Simulation summary

At the optB86b-vdW level, hexagonal BiMg$_{2}$GaTe$_{2}$ [P6$_{3}$/mmc, hexagonal] shows a mean atomic volume of 32.4 Å^3/atom.
According to rev-vdW-DF2, rhombohedral Cs$_{11}$Hg$_{4}$Te$_{4}$F$_{11}$ [R3m, rhombohedral] has a mean atomic volume of 29.9 Å^3/atom.
At the r2SCAN+rVV10 level, cubic TiTa$_{2}$Mo [Fm$\bar{3}$m, cubic] shows a mean atomic volume of 16.9 Å^3/atom.
At the r2SCAN level, hexagonal BaPd$_{2}$Sn [P6$_{3}$/mmc, hexagonal] shows a mean atomic volume of 26.0 Å^3/atom.